With r2SCANh, we obtain for orthorhombic B$_{3}$Li$_{2}$NO$_{4}$ (Cmc2$_{1}$, orthorhombic) a calculated band gap of 8.0 eV.
Calculations on monoclinic Nb$_{2}$O$_{7}$Ti (C2/c, monoclinic) (no spin) with r2SCAN+rVV10 yield a formation energy from the elements of -3.0 eV/atom.
Calculations on PdHf2O6 (R-3m) with r²SCAN yield a calculated smallest direct gap of 1.90 eV.
Calculations on AgTiNbO5 (C2/m) with r²SCAN yield a formation energy from the elements of -2.5 eV/atom.
Calculations on tetragonal Cr$_{2}$Si$_{2}$Sm (I4/mmm, tetragonal) with PBEsol yield a shear elastic modulus of 60 GPa and a modulus of elasticity of 155 GPa.
Calculations on cubic BaCu$_{8}$STe$_{6}$ (Pm$\bar{3}$, cubic) with r²SCAN yield a formation energy from the elements of -0.3 eV/atom.
Calculations on the (01-15) surface of TiMnCo4Ge2 (R-3m) with r²SCAN yield a vacuum work function of 4.0 eV.
With r²SCAN, we obtain for the (105) surface plane of tetragonal AcLaMnNdO$_{3}$PTe (P4/nmm, tetragonal) a surface energy of 0.8 J m⁻².
Calculations on triclinic Cs$_{4}$NNaPbS$_{3}$ (P1, triclinic) with r²SCAN yield a crystallographic density D$_{x}$ of 4.04 g cm⁻³, a ΔE vs. competing phases of 56 meV per atom and an E$_{coh}$ per atom of 3.01 eV/atom.
Calculations on the (221) surface of Co4IrGa8 (P4/mmm) with r²SCAN yield a surface energy of 1.4 J m⁻².
Calculations on Sr3GaO2 (Pmmn) with r²SCAN yield a magnetic moment of 0.0 μ_B/atom.
Calculations on monoclinic CaFeNiO$_{6}$Y (Pc, monoclinic) with r2SCAN+U yield a magnetic energy difference ΔE = E$_{other}$ − E$_{FM}$ (lowest-energy other order) of 54 meV per magnetic atom.
Calculations on rhombohedral Al$_{4}$Co$_{4}$Ge$_{3}$Mg$_{4}$MnO$_{24}$ (R$\bar{3}$, rhombohedral) with r²SCAN yield a formation energy from the elements of -2.3 eV/atom.
Calculations on Tl2Hg2Cd4Te7 (Cm) with r²SCAN yield an ε$_{∞}$ (r2SCAN) of 10.37.
Calculations on the (111) surface of LiMn2Ga (Fm-3m) with r²SCAN yield a surface energy of 1.3 J m⁻².
Calculations on CoAlB3O7(OH) (P-43m) with the RPA on the volume (on r2SCAN's orbitals) yield a volume in the random-phase approximation of 7.15 Å³ per atom.
Calculations on Hg2MnF6 (C2/c) with r2SCAN+U+rVV10 yield a magnetic moment of 0.0 μ_B/atom.
Calculations on Mg2Nb3VN6 (P63/mcm) with r²SCAN yield an average volume per atom of 10 Å³ per atom.
With r2SCAN+U, we obtain for CuFeRh2O5 (Cmcm) a crystallographic density D$_{x}$ of 7.28 g cm⁻³, a ΔE vs. competing phases of 185 meV per atom and an electronic density of states at the Fermi level N(E$_{F}$) of 0.27 per eV per atom.
Calculations on tetragonal KTe$_{2}$V$_{2}$ (I4/mmm, tetragonal) with r2SCAN+rVV10 yield a crystallographic density D$_{x}$ of 5.16 g cm⁻³, a ΔE vs. competing phases of 133 meV per atom, an E$_{coh}$ per atom of 3.75 eV/atom and an electronic density of states at the Fermi level N(E$_{F}$) of 0.30 per eV per atom.
With r²SCAN, we obtain for rhombohedral HgMg$_{4}$O$_{5}$ (R$\bar{3}$m, rhombohedral) a magnetic moment of 0.0 μ_B/atom.
With r²SCAN, we obtain for tetragonal SiY$_{2}$ (I4/mmm, tetragonal) an average volume per atom of 25 Å³ per atom.
Calculations on Sr6GeRu3SbO18 (P1) with r²SCAN yield a formation energy from the elements of -2.2 eV/atom.
Calculations on Ni2Pd9InSe2 (P4/mmm) with r²SCAN (remark: the magnetic order is undecided) yield a max. atomic moment of 1.31 Bohr magnetons, a J$_{s}$ of 0.12 T and a spin polarization ratio at the Fermi energy (absolute value) of 5 %.